First-principles data

Task: estimate the revTPSS result for a neutral Hf vacancy in HfCr2 (space group Fd-3m) (24-atom cell, Hf-rich).
Answer: defect formation energy 5.93 eV

Q: What does HISS+SOC give for the (100) surface of RuPS (space group P21/c) (16.0 Å film)?
A: The calculated band gap is 1.19 eV.

Q: What does PBEsol give for tetragonal Mg<sub>2</sub>Y<sub>3</sub>Sc (space group P4/mmm, #123)?
A: The energy of formation is -0.04 eV per atom.

Q: What does r2SCAN give for the (010) facet of monoclinic NiWO<sub>4</sub> (space group P2<sub>1</sub>/c, #14) (9.3 Å thick film)?
A: The mean distance to the nearest neighbour is 1.854 Å, the distance between the film's outermost nuclei is 9.188 Å and the shortest distance between two atoms is 1.772 Å.

Task: estimate the MACE-MPA-0 (machine-learned potential) result for orthorhombic Sr<sub>4</sub>Se<sub>3</sub>Te (space group Pmmm, #47).
Answer: bulk modulus 38 GPa

Task: estimate the LDA result for Cd substituting for In in InGaAl2O6 (space group R-3) (1 in 4).
Answer: net spin moment of the cell 0.999 μB and largest spin moment on one atom 0.106 μB

Task: estimate the LDA result for a (100) slab of Nb<sub>3</sub>W<sub>4</sub>Mo<sub>4</sub> (≈14-Å-thick layer, indices in the ordered crystal's lattice basis).
Answer: density of states within about 0.2 eV of the Fermi level 0.618 states/eV per atom

Q: What does r2SCAN+D4 give for the (11-20) surface of CsRbLa2O4 (space group P-6m2) (9.3 Å film)?
A: The surface energy is 0.80 J/m².

Q: What does SevenNet-l3i5 (machine-learned potential) give for the (100) facet of orthorhombic La<sub>2</sub>OSe<sub>2</sub> (space group Cmc2<sub>1</sub>, #36) (8.3 Å thick film)?
A: The surface energy is 0.74 J/m².

Task: estimate the PBEsol result for orthorhombic Ag<sub>3</sub>In (space group Pmmn, #59).
Answer: density of states within about 0.4 eV of the Fermi level 0.289 states/eV per atom

Q: What does PBEsol give for orthorhombic Cr<sub>3</sub>GaC (space group Cmcm, #63) (remark: doubtful)?
A: The net moment is 0.11 μB per atom.

Task: estimate the LDA result for the (001) facet of orthorhombic SrIrIn<sub>2</sub> (space group Cmcm, #63) (12.1 Å thick film).
Answer: work function 3.76 eV

Q: What does r2SCAN give for the (110) facet of Ni (6.1 Å thick film)?
A: The net moment is 0.76 μB per atom.

Q: What does HSE06 give for the (11-20) facet of trigonal Pd<sub>2</sub>CuIn (space group P3m1, #156) (4.4 Å thick film)?
A: The calculated band gap is 0.00 eV.

Q: What does rVV10 give for a neutral vacant S site in tetragonal LaCu<sub>2</sub>Bi<sub>2</sub>S<sub>2</sub>O<sub>4</sub> (space group I4/mmm, #139) (33-atom supercell, referenced to the pure elements)?
A: The defect formation energy is 1.42 eV.

Q: What does r2SCAN give for hexagonal FeCo<sub>9</sub> (space group P-6m2, #187)?
A: The density of states within about 0.4 eV of the Fermi level is 0.787 states/eV per atom, the spin polarisation near the Fermi level is -67.96 % and the largest spin moment on one atom is 2.845 μB.